First-principles data

r2SCAN meta-GGA gives monoclinic ordered Ba2CuSb1.5P0.5 (space group Cm, No. 8) a mean distance from the Cu site to its 4 nearest neighbours of 2.622 Å.

r2SCAN meta-GGA predicts that monoclinic CuNi5B6 (space group Cm, No. 8) has a mean distance from the Cu site to its 4 nearest neighbours of 2.101 Å.

r2SCAN meta-GGA predicts that monoclinic MgCuSe2 (space group Cm, No. 8) has a mean distance from the Cu site to its 4 nearest neighbours of 2.387 Å.